Simulation summary

cubic cobalt disilicide (Fm-3m), single additional Sn atom, on a Si site, having kicked out the Si atom / r²SCAN + defect scattering theory (remark: not checked against measurements; less reliable, as a host atom has left its site) / specific residual resistivity (dilute limit): 17.6 μΩ cm per at.%